First-principles data

According to PBEsol, a nanosheet of VCl3 (on the lattice of TiCl3) has a largest atomic spin magnetic moment of 1.774 μ_B.
At the PBEsol level, Nd2FeCoO6 in P4/mmm (at 15 GPa) shows a largest atomic spin magnetic moment of 2.899 μ_B.
At the PBEsol level, Ba4ZnCuF12 in C2/m shows a largest atomic spin magnetic moment of 0.701 μ_B.
At the MS-PBEl level, Cs5CoSeO2 in P4/mmm shows a largest atomic spin magnetic moment of 1.798 μ_B.
According to LDA+U, ScMnCl5 in C2/c (spins up-down-up-down) (remark: doubtful: it relaxed to a cell whose proportions differ from the given one's by over 8%) has a largest atomic spin magnetic moment of 4.513 μ_B and an energy relative to the ferromagnetically initialized state of -2.089 meV per Mn atom.
According to LDA, Mn2NiO8 in P-3 (spins 120° spiral) (remark: doubtful: the cell may not be fully relaxed) has a largest atomic spin magnetic moment of 0.963 μ_B.
According to HSE06, FeBi6O12 in R-3 has a largest atomic spin magnetic moment of 3.147 μ_B.
According to ωB97X, CsRb2MnO4 in I-42m (at 1.5 GPa) has a largest atomic spin magnetic moment of 1.732 μ_B.
At the LDA+U level, CuCoRhF6 in P312 (spins 120° spiral) shows a largest atomic spin magnetic moment of 2.600 μ_B and a ΔE with respect to the parallel-spin start of -0.699 meV per Co atom.
At the PBEsol level, Fe5Co3PtNi in P4mm shows a largest atomic spin magnetic moment of 2.732 μ_B.
According to mBEEF, CuSiF6 in P-31c has a largest atomic spin magnetic moment of 0.821 μ_B.
According to r²SCAN, LaCmBr3Cl3 in P-6 has a largest atomic spin magnetic moment of 6.539 μ_B.